Computed values

fluorinated wurtzite ZnO(10-10) with 11.9 F/nm², reaction Zn* + 2 F* + en(g) → Zn vacancy + ZnF2(en)(g) (en = ethylenediamine) at a top Zn atom (originally bonded to 4 F and 1 O), 1.34 nm^2 surface supercell by r2SCAN+rVV10 (remark: not checked against measurements; the surface is metastable, as it has a lower form) => net reaction energy per atom removed 1.05 eV
amorphous-state HfF4, reaction Hf* + 4 F* + 3 CH4(g) → Hf vacancy + HfF(CH3)3(g) + 3 HF(g) at a top Hf atom (originally bonded to 6 F), 1.39 nm^2 surface supercell by HSE06-D3(BJ)//r2SCAN+rVV10 (remark: r2SCAN+rVV10 missed its lab check on which materials etch; one site of one small amorphous model) => net reaction energy per atom removed 9.58 eV
LaF3 (bulk) (P-3c1), etch reaction LaF3(s) + 2 NMe3(g) → LaF3(NMe3)2(g) by RPBE//r2SCAN+rVV10 (remark: only r2SCAN+rVV10 has a lab check's verdict) => net reaction energy per atom removed 1.19 eV
CuCl2(001), reaction Cu* + 2 Cl* + 2 NH3(g) → Cu vacancy + CuCl2(NH3)2(g) at a top Cu atom (originally bonded to 4 Cl), 1.67 nm² cell by r2SCAN+rVV10 (remark: not checked against measurements; a lower magnetic state may exist) => net reaction energy per atom removed 1.17 eV
MgCl2 (10-14), reaction Mg* + 2 Cl* + 2 THF(g) → Mg vacancy + MgCl2(THF)2(g) at a top Mg atom (originally bonded to 5 Cl), 1.56 nm^2 surface supercell by rev-vdW-DF2//r2SCAN+rVV10 (remark: not checked against measurements) => net reaction energy per atom removed 0.82 eV
chlorinated (-111)-oriented slab of monoclinic HfO2 with 9.2 × 10¹⁴ chlorine atoms per cm², reaction Hf* + 4 Cl* + 2 Htfac(g) → Hf vacancy + HfCl2(tfac)2(g) + 2 HCl(g) (tfac = trifluoroacetylacetonate) at a top Hf atom (originally bonded to 4 O and 3 Cl), 1.31 nm^2 surface supercell by RPBE//r2SCAN+rVV10 (remark: r2SCAN+rVV10 missed its lab check on which materials etch; includes the strain of a crowded layer; may include a rearrangement of the surface) => net reaction energy per atom removed -2.49 eV
AlF3 (bulk) (R-3c), etch reaction AlF3(s) + HCOOH(g) → AlF2(HCOO)(g) + HF(g) by RPBE//r2SCAN+rVV10 (remark: only r2SCAN+rVV10 has a lab check's verdict) => net reaction energy per atom removed 1.64 eV
HfF4(100), reaction Hf* + 4 F* + 3 HBr(g) → Hf vacancy + HfFBr3(g) + 3 HF(g) at a top Hf atom (originally bonded to 6 F), 1.52 nm² cell by RPBE//r2SCAN+rVV10 (remark: r2SCAN+rVV10 missed its lab check on which materials etch) => net reaction energy per atom removed 1.49 eV
NiCl2(10-14) surface with one added formula unit of NiCl2, reaction Ni* + 2 Cl* + PMe3(g) → NiCl2(PMe3)(g) at the added Ni atom (originally bonded to 4 Cl), 1.44 nm^2 surface supercell by HSE06-D3(BJ)//r2SCAN+rVV10 (remark: not checked against measurements; a structure isn't fully relaxed; another spin state is close in energy) => net reaction energy per atom removed 0.07 eV
ZrF4 (β polymorph), (-111) surface, reaction Zr* + 4 F* + 3 CH4(g) → Zr vacancy + ZrF(CH3)3(g) + 3 HF(g) at a top Zr atom (originally bonded to 6 F), 1.80 nm^2 surface supercell by RPBE//r2SCAN+rVV10 (remark: r2SCAN+rVV10 missed its lab check on which materials etch) => net reaction energy per atom removed 7.77 eV
NiF2 (bulk) (P42/mnm), etch reaction NiF2(s) + Hhfac(g) → NiF(hfac)(g) + HF(g) by r2SCAN+rVV10 => net reaction energy per atom removed 2.73 eV
clean m-HfO2(-111), reaction Hf* + 4 Htfac(g) → Hf vacancy holding 4 H + Hf(tfac)4(g) (tfac = trifluoroacetylacetonate) at a top Hf atom (originally bonded to 6 O), 1.31 nm^2 surface supercell by rev-vdW-DF2//r2SCAN+rVV10 (remark: r2SCAN+rVV10 missed its lab check on which materials etch) => net reaction energy per atom removed -2.36 eV
amorphous GaF3, reaction Ga* + 3 F* + 2 SiCl4(g) → Ga vacancy + GaFCl2(g) + 2 SiFCl3(g) at a top Ga atom (originally bonded to 5 F), 1.39 nm² cell by r2SCAN+rVV10 (remark: this method missed its lab check on which materials etch; one site of one small amorphous model) => net reaction energy per atom removed 1.22 eV
fluorinated β-Ga2O3(010), θ(F) = 11.6 nm⁻², reaction Ga* + 3 F* + CO(g) → Ga vacancy + GaF3(CO)(g) at a top Ga atom (originally bonded to 3 F and 2 O), 1.37 nm^2 surface supercell by HSE06-D3(BJ)//r2SCAN+rVV10 (remark: not checked against measurements; the surface is metastable, as it has a lower form) => net reaction energy per atom removed 3.80 eV
(100) facet of δ-ZnCl2, reaction Zn* + 2 Cl* + CO(g) → Zn vacancy + ZnCl2(CO)(g) at a top Zn atom (originally bonded to 4 Cl), 1.82 nm^2 surface supercell by HSE06-D3(BJ)//r2SCAN+rVV10 (remark: not checked against measurements) => net reaction energy per atom removed 2.43 eV
a-Al2O3 surface, F surface density 7.2 nm⁻², reaction Al* + 3 F* + 3 Ga(NMe2)3(g) → Al vacancy + Al(NMe2)3(g) + 3 GaF(NMe2)2(g) at a top Al atom (originally bonded to 2 O and 2 F), 1.11 nm^2 surface supercell by rev-vdW-DF2//r2SCAN+rVV10 (remark: r2SCAN+rVV10 missed its lab check on which materials etch; one patch of a glass that a learned potential made; the surface is metastable, as it has a lower form) => net reaction energy per atom removed 3.70 eV